First-principles data

crystal	space group	case	theory	remark	result
gas-phase ligand exchange Ti(N(CH3)2)2Cl2 + Si2H6 → TiH(N(CH3)2)Cl2 + CH3N(CH3)SiH2SiH3	-	-	transition-state theory with Eckart tunneling on ωB97M-V//ωB97X-D3(BJ)	not checked against measurements	log10 of the per-collision reaction probability at 100 °C in the high-pressure limit -14.2; log10 of the per-collision reaction probability at 200 °C in the high-pressure limit -12.6; log10 of the per-collision reaction probability at 300 °C in the high-pressure limit -11.5; log10 of the per-collision reaction probability at 400 °C in the high-pressure limit -10.8
HBr on hexagonal La₂O₃(0001) after fluorination, bearing 15.0 F per square nanometre	-	associative (non-dissociative) adsorption at 0.83 nm⁻²	HSE06-D3//r2SCAN+rVV10	not checked against measurements; one of several forms of this termination; the surface is metastable, as it has a lower form; at best metastable, as a reacted form is lower in r2SCAN+rVV10	adsorption energy (negative if bound) -0.42 eV
initially bare rutile SnO2(110), after replacing 0.8 O per nm² by 2 F each	-	1.29 nm² cell	r2SCAN+rVV10	sensitive to the slab's thickness	⟨q_Bader⟩ before modification, surface Sn sites taking up 1 added F 2.55 e; mean Bader charge of surface Sn bonded to 1 added F, after modification 2.62 e; ⟨d(Sn–O)⟩ of the intact back bonds before modification for surface Sn bonded to 1 of the added F atoms 2.081 Å; mean interatomic distance along intact Sn–O back bonds in the modified surface, for surface Sn binding 1 added F 2.067 Å
aqueous cleavage of the Si-Si bond of SiH-Si at a corner of a ten-atom cage cut from silicon and capped with H, as on a (111) face (a cluster model of silicon) by water (helped by H3PO4)	-	3 additional explicit water molecules, 1 M etchant, associative mechanism	ωB97M-V/SMD//B3LYP-D4	this method missed its lab check	gas-phase electronic component of the free-energy barrier at 25 °C 126.7 kJ mol⁻¹; continuum solvation contribution to the Gibbs energy of activation at 25 °C -17.6 kJ mol⁻¹; zero-point component ΔE_ZPE of the Gibbs activation energy at 25 °C -3.0 kJ mol⁻¹; thermal enthalpy contribution to the Gibbs free energy of activation at 25 °C 3.1 kJ mol⁻¹; −TΔS‡ at 25 °C 49.3 kJ mol⁻¹
Al₃Sc	Pm3̄m, #221	Ru randomly substituted for Al, mean over directions with stationary atoms, defect-to-lattice-site ratio 12.0:100, or 16% of the aluminum positions	PBEsol + Kubo-Greenwood	-	residual electrical resistivity 130 μΩ·cm; ratio of residual resistivity ρ0 to defect content 11 μΩ cm per % of sites
Si₂₈B₂₄N₅₄C₈H₁₀ model of amorphous SiBCN with 8 at.% hydrogen	-	reaction B-N + CH3OH → B-OCH3 + H-N of one molecule with one B-N bond, scission of a representative 1.51 Å B–N bond, attacked B attached to 2 N and 1 C, leaving-group N to 1 B and 2 Si at 124° and 140° relative to the scissile bond	PBE0-D3(BJ) on r2SCAN+rVV10 geometries	not checked against measurements; the glass is a bond-switching model; this glass's gap and easiest reactions may be those of defects	relative energy ΔE of the reactant complex (free gas + empty glass = 0) -0.64 eV
reaction Ta(NH3)(Cp)* → Ta(Cp)* + NH3* on N-terminated ε-TaN(10-11)	-	-	rev-vdW-DF2	this method puts whole depositions too far uphill	energy of reaction with all species adsorbed separately -0.58 eV
Si_2O≡Si• dangling bond with added SH, near the HfSiO₄/Si(001) interface	-	in the silicon layer, 0.6 Å away from interface 2 with HfSiO₄, bottom (001) face	HISS	one site in one model; the site was built around H, so may be tight; a lower structure may be missing; not checked against measurements	SH binding energy (positive = bound) vs. the free radical, charge state 0 before and after 2.74 eV; Eb (positive = bound) vs. free SH radical, EF = E_VBM of Si 2.26 eV; SH binding energy vs. the free radical, positive when bound, EF at Si mid-gap 2.74 eV; Eb relative to an isolated SH radical (positive if bound), EF at the conduction-band minimum of Si 2.74 eV
AlN(101̄0) terminated by Al–NH₂ and N–H groups (one per surface Al and N, respectively)	-	reaction N-AlMe(OiPr)* + NH2 → N-Al(OiPr)(CH2)* + NH3 (hydrogen abstraction by a radical; following N-H* + AlMe2(OiPr) → N-AlMe(OiPr)* + CH4; the grafted Al is bonded to one N and one NH2 of the surface), cell area 0.93 nm²	HSE06-D3(BJ)//r2SCAN+rVV10	not checked against measurements	energy barrier relative to the adsorbed reactants 0.39 eV
bare monoclinic ZrO₂(1̄11)	-	reaction Ti(OiPr)4 → Ti(OiPr)3* + OiPr* (dissociative adsorption), cell area 1.33 nm²	HSE06-D3(BJ)//r2SCAN+rVV10	the saddle covers only a later part of the step	theoretical thin-slab Eg at the TS including surface states 4.72 eV
a single Ag adatom on Ru(0001) under 1.5% of biaxial tension	-	-	transition-state theory on PBEsol with r2SCAN+rVV10's prefactor	not checked against measurements	hopping rate per path in the easiest direction at 25 °C 5e+10 s⁻¹
In-Ga-Zn oxide (amorphous, 4:1:1 metal atomic ratio)	-	O atom (bonded to 4 In; 2.74 Å from the defect) at an O vacancy with one H 4.1 Å away (charge -1; as H on metal; the missing O was bonded to 3 In and 1 Ga; the metals nearest to the vacant site are In at 1.6 Å, In at 1.7 Å, In at 2.5 Å, In at 3.3 Å and In at 3.4 Å)	DFT (r2SCAN)	not checked against measurements; a learned potential made the glass; it may ionize in a larger cell; metals trap two of the electrons, and in HSE06 such forms are almost never as stable as charge +1; without the cell's charged background, about 0.2 eV higher per unit of positive charge; with the core hole its sign may differ	O 1s binding energy shift without final-state effects, relative to the O average in the defect-free film 0.21 eV; ΔEB(O 1s, initial state) with respect to the same site in the defect-free cell 0.39 eV